First-principles data

C16Co3CrNO14 [P2_1/m], at 2 GPa; HSE06 hybrid DFT; computed band gap: 2.87 eV
YAl2Ga6 [P6/mmm]; SevenNet-0 (machine-learned potential); shear modulus (Hill average): 7.86 GPa; Young's modulus (Hill average): 22.62 GPa; elastic constant C11: 77.48 GPa; elastic constant C12: 67.80 GPa; elastic constant C13: 47.42 GPa; elastic constant C33: 72.58 GPa
Y4CoPtPd [P2/m]; r2SCAN meta-GGA; formation energy: -0.64 eV per atom
RhAgCu2 [Pmm2]; SevenNet-0 (machine-learned potential); lowest optical phonon at the zone centre (negative if imaginary): 57.76 cm⁻¹
Ga5AlN3As3 [P3m1]; SevenNet-0 (machine-learned potential); formation energy: -0.13 eV per atom
ordered CuIn0.5Al0.5O2 [P2/m]; DFT (PBEsol); transverse speed of sound in a polycrystal: 3.051 km/s; elastic Debye temperature: 448.8 K
ordered Hg0.375Zn0.625S0.75Se0.25 [P3m1], +1.6% biaxial (0001) strain at constant perpendicular cell length; r2SCAN meta-GGA; energy relative to the unstrained cell: 4.660 meV/atom; mean in-plane stress, positive in tension: 2.090 GPa
K2TeCl4Br2 [I4/mmm]; optB88-vdW; volume: 30.6 Å³ per atom